Computed values

Q: What does r²SCAN give for Rh5Ga6 (Immm)?
A: The phonon energy below which half of the resistivity at 77 K lies is 13 meV.

Task: estimate the r²SCAN result for breithauptite (NiSb) (P63/mmc).
Answer: phonon energy below which half of the resistivity at 77 K lies 12 meV

Task: estimate the r²SCAN result for Ba2PtCu (R3m).
Answer: phonon energy below which half of the resistivity at 77 K lies 7.5 meV

Task: estimate the r²SCAN result for FeB-type hafnium monosilicide (Pnma, no. 62).
Answer: phonon energy below which half of the resistivity at 77 K lies 15 meV

Task: estimate the r²SCAN result for NiP2Zr (P4/nmm, no. 129).
Answer: phonon energy below which half of the resistivity at 77 K lies 16 meV

Q: What does r²SCAN give for CoNb4Si (P4/mcc, no. 124)?
A: The phonon energy below which half of the resistivity at 77 K lies is 16 meV.

Q: What does r²SCAN give for Cu3In2PdZr2 (P-4m2, no. 115)?
A: The phonon energy below which half of the resistivity at 77 K lies is 9.6 meV.

Task: estimate the PBEsol + SOC result for Ag3Sn (I4/mmm, no. 139).
Answer: phonon energy below which half of the resistivity at 77 K lies 9.1 meV

Task: estimate the PBEsol + SOC result for HfRh3Zn2 (P-3m1, no. 164).
Answer: phonon energy below which half of the resistivity at 77 K lies 14 meV

Task: estimate the r²SCAN result for AlCu7 (Fm-3m, no. 225).
Answer: phonon energy below which half of the resistivity at 77 K lies 16 meV

Task: estimate the r²SCAN result for LaPdSb2 (P4/nmm).
Answer: phonon energy below which half of the resistivity at 77 K lies 4.4 meV

Q: What does PBEsol + SOC give for AsHfMo (P-62m, no. 189)?
A: The phonon energy below which half of the resistivity at 77 K lies is 15 meV.

Task: estimate the r²SCAN result for MnP-type palladium monosilicide.
Answer: phonon energy below which half of the resistivity at 77 K lies 13 meV

Task: estimate the r²SCAN result for Au5CaMg (I-4m2, no. 119).
Answer: phonon energy below which half of the resistivity at 77 K lies 6.8 meV

Q: What does r²SCAN give for Ir4PSi (P4/mmm, no. 123)?
A: The phonon energy below which half of the resistivity at 77 K lies is 14 meV.

Task: estimate the r²SCAN result for B2Pd7Sr3 (R-3m, no. 166).
Answer: phonon energy below which half of the resistivity at 77 K lies 12 meV

Q: What does PBEsol + SOC give for Cu3Au-type Ir3Ta?
A: The phonon energy below which half of the resistivity at 77 K lies is 19 meV.

Task: estimate the r²SCAN result for VB3 (C2/m).
Answer: phonon energy below which half of the resistivity at 77 K lies 32 meV

Task: estimate the PBEsol + SOC result for A15 SnTa3.
Answer: phonon energy below which half of the resistivity at 77 K lies 9.4 meV

Task: estimate the r²SCAN result for SrPd4P2 (P42/mnm).
Answer: phonon energy below which half of the resistivity at 77 K lies 8.2 meV

Task: estimate the PBEsol + SOC result for Al2Rh3Ta (P4/mmm, no. 123).
Answer: phonon energy below which half of the resistivity at 77 K lies 12 meV

Task: estimate the r²SCAN result for CaGe2Ni (Cmcm, no. 63).
Answer: phonon energy below which half of the resistivity at 77 K lies 11 meV

Q: What does PBEsol give for C12Rh5Y8 (C2/m, no. 12)?
A: The phonon energy below which half of the resistivity at 77 K lies is 6.2 meV.

Task: estimate the r²SCAN result for PtSiSr (P213, no. 198).
Answer: phonon energy below which half of the resistivity at 77 K lies 9.5 meV